First-principles data

PBEsol on HSE06 geometries run on monoclinic HfO2 (space group P21/c), In on Hf's site, charge 0, spin 1/2, about C1 symmetry, nucleus: In with 7 O at 2.09 to 2.49 Å, part of the defect, 2.49 Å from the atom with the most spin (remark: a lower, rearranged state exists) finished: quadrupole coupling eQVzz/h of ¹¹⁵In = 151 MHz, net spin on the atom (in its Voronoi cell) = 0.003 electrons
transition-state theory on CCSD(T)//PBE0-D3(BJ) run on gas-phase reaction Ta(nBu)Cl4 → TaHCl4 + C4H8, C4H8: 1-butene (remark: not checked against measurements; the saddle lies below the separated products) finished: log10 of the high-pressure rate constant in s⁻¹ (200 °C) = 2.9, log10 of the high-pressure rate constant in s⁻¹ (300 °C) = 4.7, log10 of the high-pressure rate constant in s⁻¹ (400 °C) = 5.9
transition-state theory on RPBE//r2SCAN+rVV10 run on Si(110) terminated with one H per outermost Si atom, etch step I(g) → I (on its neighbour Si), with the surface's Si-Si parted (the first reaction of I• near the Si-Si chain bond of (*Si)(*SiH)2SiI), 1.25 nm² slab cell (remark: r2SCAN+rVV10 missed its lab check on barriers; a barrierless path may exist; another bond may react more easily; semilocal DFT tends to lower or remove radicals' barriers) finished: log10 of the rate constant of crossing the barrier in s⁻¹ (from the adsorbed state, 25 °C) = 7.2, log10 of the rate constant of crossing the barrier in s⁻¹ (from the adsorbed state, 250 °C) = 9.6
a collision-limit estimate on r2SCAN-D4//PBE0-D3(BJ) run on gas-phase reaction Zr(NMe2)3(dmae) → Zr(NMe2)3 + dmae, dmae: 2-dimethylaminoethoxo (remark: not checked against measurements) finished: log10 of an upper bound on the high-pressure rate constant in s⁻¹ (200 °C) = -30.2, log10 of an upper bound on the high-pressure rate constant in s⁻¹ (300 °C) = -21.3, log10 of an upper bound on the high-pressure rate constant in s⁻¹ (400 °C) = -15.0
optB88-vdW//rev-vdW-DF2 run on CH2C(a) → CH2(a) + C(a) on the iridium (111) surface (remark: not checked against measurements) finished: reaction energy (each species adsorbed separately) = 0.71 eV
ωB97M-V//ωB97X-D3(BJ) run on gas-phase dissociative ionization e⁻ + Mg(NH2)(OtBu) → Mg(NH2) + OtBu⁺ (rearranged) + 2 e⁻ (remark: not checked against measurements) finished: thermochemical threshold energy at 0 K = 10.07 eV
RPBE//rev-vdW-DF2 run on Si2H6 adsorbed on Si-terminated C54-TiSi2(111) precovered with 10.3 Cl per nm², 1.36 nm² cell (remark: the same calculation in rev-vdW-DF2 missed its lab check on clean surfaces; the surface itself rearranges; the layer rearranges into a lower form than its reference; an adsorbed state may be short-lived; it may split as it lands; the layer has a lower arrangement that the search missed; may include a further rebuilding of the surface) finished: adsorption energy (negative if bound) = 0.18 eV
LAK on r2SCAN geometries run on non-crystalline In–Ga–Zn oxide with [In]:[Ga]:[Zn] = 3:1:1, O atom (bonded to 2 In and 1 Ga; 3.84 Å from the defect) at an O vacancy holding one H (charge +1; as H on metal; the missing O was bonded to 3 In; nearest metals In at 2.1 Å, In at 2.1 Å, In at 2.1 Å, Ga at 3.5 Å and In at 3.8 Å) (remark: such values missed their lab check; a learned potential made the glass) finished: quadrupole coupling C_Q of ¹⁷O = 4.81 MHz
rev-vdW-DF2 on r2SCAN+rVV10 geometries run on hydrogenated amorphous silicon carbon nitride (SiCN:H) with 21 at.% H (model composition Si46N32C26H28), reaction Si-H + HF → Si-F + H2 of one molecule with one Si-H bond, at one 1.49 Å bond picked as typical, with the attacked Si bonded to H at 1.49, N at 1.81, C at 1.94 and C at 2.13 Å, and the leaving H to 1 Si (remark: barely checked against measurements; the glass is a bond-switching model; this glass's gap and easiest reactions may be those of defects; probably about 0.2 eV too low, to judge by coupled cluster on molecules) finished: transition-state energy (relative to the free gas and the empty glass) = 0.90 eV, activation barrier (from the molecule's lowest state beside the bond) = 1.95 eV
r²SCAN run on MoZn7 (space group No. 225) finished: lattice constant a = 7.702 Å
rev-vdW-DF2 run on an adlayer of C6H6 on Al-terminated Al3Ti(110), 1.4 nm² cell (remark: the surface itself rearranges; at best metastable in rev-vdW-DF2; a forced packing, past saturation) finished: work function (4.3 per nm²) = 4.43 eV, mean Bader charge per adsorbate (4.3 per nm²) = -1.31 e
HSE06 ΔSCF on r2SCAN+rVV10 geometries run on bare a-InGaZnO4 surface, Si atom (in H8NSi3; bonded to 2 H and N, and to O of the surface) of reacted trisilylamine (split into H8NSi3 (on O and Zn) and H (on Ga)), adsorbed at an areal density of 0.86/nm² (remark: not checked against measurements; one small patch, and a learned potential made the glass; other products may be lower) finished: core-level Si 2p3/2 binding-energy shift (relative to Si bonded to 3 H and N in gaseous SiH3(NSi2H6)) = 0.60 eV
ωB97X-D3(BJ) run on gaseous WSF, name: fluorosulfidotungsten finished: zero-point energy = 0.082 eV
r2SCAN+rVV10 run on polar orthorhombic (Pca21) HfO2 with Gd on 12.5% of the cation sites and Nb on 12.5% of the cation sites, stress-free, one quasi-random Hf24Gd4Nb4O64 cell finished: mean static permittivity (at fixed strain) = 24.3, static permittivity along the long axis a (at fixed strain) = 21.0, static permittivity along b (at fixed strain) = 26.5, static permittivity along the polar axis c (at fixed strain) = 25.3
r²SCAN run on W (space group No. 229), free-standing (110) nanofilm (thickness 0.67 nm), 3 layers of atoms, upper face decorated with ordered fluorine adatoms (7 nm⁻²), J ∥ [001], T = 300 K (remark: not checked against measurements) finished: ballistic conductance per width (Fermi level shifted by -0.2 eV) = 10.8 G₀/nm, ballistic conductance per width (Fermi level shifted by -0.1 eV) = 9.00 G₀/nm, ballistic conductance per width (Fermi level shifted by +0.1 eV) = 8.26 G₀/nm, ballistic conductance per width (Fermi level shifted by +0.2 eV) = 8.72 G₀/nm
r2SCAN on r2SCAN+rVV10 geometries run on unsupported (111) nanosheet comprising 5 cationic layers of orthorhombic Pca21-Hf0.5Zr0.5O2, polar axis c, Hf and Zr in alternate planes, at +1.5% biaxial strain, with 1 × (OH⁻ added on the positive face and H⁺ added on the negative face) per 47 Å² cell (remark: not checked against measurements) finished: surface energy (mean of both faces, relative to the equally strained crystal and free H2O at 0 K) = 1.10 J/m2, energy relative to the bulk monoclinic (P21/c) phase without strain and free H2O at 0 K = 386.8 meV per cation, energy of the equally strained crystal that it was cut from relative to the bulk monoclinic (P21/c) phase without strain = 65.7 meV per cation, energy change from the bare film (per pair of charges put on the faces, taking up H2O, negative if favorable) = -2.026 eV